Simulation summary

amorphous Al2O3 with 7.2×10¹⁴ OH/cm², reaction [C6H6N]* + WCl5 → Cl* + [C6H6N]WCl4 at a full inhibitor layer of aniline (bound by aniline + OH* → C6H6N* + H2O; 4.5 per nm²), 10 Pa gas pressure, 1.11 nm² cell by transition-state theory on optB88-vdW//r2SCAN+rVV10 (remark: not checked against measurements; one patch of a glass that a learned potential made; the slab has a lower form; the top may be a constrained point on the way into the layer; with estimated vibrations) => Arrhenius activation energy at 400 °C, relative to the adsorbed state 2.59 eV, log k (base 10, k in s⁻¹) for the surface reaction from the adsorbed state at 400 °C -7.6, log kb (base 10, backward reaction, s⁻¹) at 400 °C -8.0, log10 of the reaction probability at 400 °C -20.9
clean ruthenium (0001) surface, reaction AlH3(NMe3) → AlH2(NMe3)* + H* (AlH3(NMe3) = trihydrido(trimethylamine)aluminium) at a full inhibitor layer of aniline (bound by aniline → C6H6N* + ½ H2; 1.9 per nm²), less one molecule per cell,, 10 Pa gas pressure, 1.57 nm² cell by transition-state theory on optB88-vdW//r2SCAN+rVV10 (remark: not checked against measurements; with estimated vibrations) => Arrhenius activation energy at 250 °C, relative to the adsorbed state 0.17 eV, log k (base 10, k in s⁻¹) for the surface reaction from the adsorbed state at 250 °C 11.5, log10 of the reaction probability at 250 °C 0.0
amorphous SiO2 with 4.1×10¹⁴ OH/cm², reaction OctSH → C8H17S* + H* (by S-H scission, opening one of the surface's Si-O bonds; OctSH = 1-octanethiol), 10 Pa gas pressure, 2.90 nm² cell by transition-state theory on rev-vdW-DF2//r2SCAN+rVV10 (remark: this method missed its lab check on sticking probabilities; a lower path may exist; one patch of a glass that a learned potential made; the slab has a lower form; with estimated vibrations) => Arrhenius activation energy at 250 °C, relative to the adsorbed state 1.67 eV, log k (base 10, k in s⁻¹) for the surface reaction from the adsorbed state at 250 °C -4.1, log kb (base 10, backward reaction, s⁻¹) at 250 °C 4.0, log10 of the forward rate per site in s⁻¹ at 250 °C, ignoring the reverse reaction -9.8
amorphous HfO2 with 6.7×10¹⁴ OH/cm², reaction FC6H4NH2 → FC6H4NH2* (which only swaps a proton with the surface), 10 Pa gas pressure, 1.19 nm² cell by transition-state theory on HSE06-D3(BJ)//r2SCAN+rVV10 (remark: r2SCAN+rVV10 missed its lab check on sticking probabilities; a lower path may exist; one patch of a glass that a learned potential made; the saddle may be that of another motion; the step only swaps a proton, and leaves the molecule whole) => Arrhenius activation energy at 250 °C, relative to the adsorbed state 1.14 eV, log k (base 10, k in s⁻¹) for the surface reaction from the adsorbed state at 250 °C 2.1, log10 of the forward rate per site in s⁻¹ at 250 °C, ignoring the reverse reaction 1.5
bare W(110), reaction Mo(CO)6 → Mo(CO)5* + CO* at a full inhibitor layer of N,N-dimethylaniline (bound by PhNMe2 → C8H10N* + ½ H2; 2.0 per nm²), 1.48 nm² cell, gas at 10 Pa by transition-state theory on r2SCAN+rVV10 (remark: not checked against measurements; with estimated vibrations) => Arrhenius activation energy at 250 °C, relative to the adsorbed state 0.51 eV, log10 of the first-order pre-exponential factor for reaction of the adsorbed species in s⁻¹ at 250 °C 13.1, log k (base 10, k in s⁻¹) for the surface reaction from the adsorbed state at 250 °C 8.2, log kb (base 10, backward reaction, s⁻¹) at 250 °C -7.3, log10 of the reaction probability at 250 °C -5.8
amorphous Si3N4 surface with 4.3 NH2 nm⁻² and 4.3 NH nm⁻², reaction N-H* + MoCl5 → N-MoCl4* + HCl at a full inhibitor layer of 2,2,6,6-tetramethyl-3,5-heptanedione (enol) (bound by Hthd + NH2* → C11H19O2* + NH3; 1.7 per nm²), 10 Pa gas pressure, 1.16 nm² cell by transition-state theory on optB88-vdW//r2SCAN+rVV10 (remark: not checked against measurements; a higher saddle may lie on the way; from a constrained structure, not a true saddle; its edge-sharing tetrahedra may be unusually reactive; its electronic state is in doubt; one patch of a glass that a learned potential made; the slab has a lower form; with estimated vibrations) => Arrhenius activation energy at 400 °C, relative to the adsorbed state 1.86 eV, log k (base 10, k in s⁻¹) for the surface reaction from the adsorbed state at 400 °C -3.4
hydroxylated monoclinic ZrO2(-111), with 4.5 bridging OH per nm², reaction O-H* + HfCl4 → O-HfCl3* + HCl at a full inhibitor layer of trimethoxy(propyl)silane (bound by Si(nPr)(OMe)3 + H* → SiC5H13O2* + CH4O; 2.3 per nm²), 1.33 nm² cell, gas at 10 Pa by transition-state theory on ωB97M-V//r2SCAN+rVV10 (remark: not checked against measurements; other bonds change too; with estimated vibrations) => Arrhenius activation energy at 250 °C, relative to the adsorbed state 0.67 eV, log k (base 10, k in s⁻¹) for the surface reaction from the adsorbed state at 250 °C 4.9, log kb (base 10, backward reaction, s⁻¹) at 250 °C 10.8, log10 of the reaction probability at 250 °C -8.4
amorphous TiO2 with 4.1×10¹⁴ OH/cm², reaction [C2H5O]* + MoCl5 → Cl* + [C2H5O]MoCl4 at a full inhibitor layer of ethanol (bound by EtOH + OH* → C2H5O* + H2O; 4.1 per nm²), less one molecule per cell,, 10 Pa gas pressure, 1.46 nm² cell by transition-state theory on HSE06-D3(BJ)//r2SCAN+rVV10 (remark: not checked against measurements; from a constrained structure, not a true saddle; one patch of a glass that a learned potential made; the products lie above the transition state; with estimated vibrations) => Arrhenius activation energy at 400 °C, relative to the adsorbed state 0.55 eV, log k (base 10, k in s⁻¹) for the surface reaction from the adsorbed state at 400 °C 9.1, log10 of the reaction probability at 400 °C 0.0
bare Cu(111), reaction HfCl4 → HfCl3* + Cl* at a full inhibitor layer of iodoethane (bound by EtI → C2H5* + I*; 2.7 per nm²), less one molecule per cell,, 1.48 nm² cell, gas at 10 Pa by transition-state theory on rev-vdW-DF2//r2SCAN+rVV10 (remark: not checked against measurements; with estimated vibrations) => Arrhenius activation energy at 250 °C, relative to the adsorbed state 0.29 eV, log k (base 10, k in s⁻¹) for the surface reaction from the adsorbed state at 250 °C 10.3, log kb (base 10, backward reaction, s⁻¹) at 250 °C 11.6, log10 of the forward rate per site in s⁻¹ at 250 °C, ignoring the reverse reaction 4.1
clean TiN(100) surface, reaction HfCl4 → HfCl3* + Cl* at a full inhibitor layer of aniline (bound by aniline → C6H6N* + ½ H2; 4.5 per nm²), 10 Pa gas pressure, 1.78 nm² cell by transition-state theory on rev-vdW-DF2//r2SCAN+rVV10 (remark: not checked against measurements; from a constrained structure, not a true saddle; the inhibitors move aside, over an unknown barrier; with estimated vibrations) => Arrhenius activation energy at 250 °C, relative to the adsorbed state 1.54 eV, log k (base 10, k in s⁻¹) for the surface reaction from the adsorbed state at 250 °C -3.3, log10 of the reaction probability at 250 °C -18.5
clean platinum (111) surface, reaction HfCl4 → HfCl3* + Cl* at a full inhibitor layer of 3-hexyne (bound by hexyne → C6H9* + ½ H2; 3.0 per nm²), less one molecule per cell,, 10 Pa gas pressure, 1.67 nm² cell by transition-state theory on optB88-vdW//r2SCAN+rVV10 (remark: not checked against measurements; with estimated vibrations) => Arrhenius activation energy at 250 °C, relative to the adsorbed state 0.46 eV, log k (base 10, k in s⁻¹) for the surface reaction from the adsorbed state at 250 °C 8.7, log kb (base 10, backward reaction, s⁻¹) at 250 °C 11.7, log10 of the forward rate per site in s⁻¹ at 250 °C, ignoring the reverse reaction 4.1
Mo(110), with half a layer of O in threefold hollows (2×1), reaction aniline → NHPh* + H* (by N-H scission, on the surface's metal atoms), 1.12 nm² cell, gas at 10 Pa by transition-state theory on rev-vdW-DF2//r2SCAN+rVV10 (remark: this method missed its lab check on sticking probabilities) => Arrhenius activation energy at 250 °C, relative to the adsorbed state 0.92 eV, log k (base 10, k in s⁻¹) for the surface reaction from the adsorbed state at 250 °C 3.8, log kb (base 10, backward reaction, s⁻¹) at 250 °C 0.0, log10 of the reaction probability at 250 °C -3.6